r²SCAN+rVV10 gives initially clean Mo(100) after adsorption of 10.1 Cl atoms per nm² (A = 0.79 nm² per surface cell) (remark: from a provisional projection; r2SCAN+rVV10's magnetism here may be an artefact) a pre-modification mean ICOHP of the Mo-Mo back bonds that survive, at surface Mo that becomes bonded to 2 added Cl of -2.18 eV and an avg. ICOHP (Mo–Mo back bonds, intact), after modification, surface Mo bound to 2 added Cl of -1.75 eV.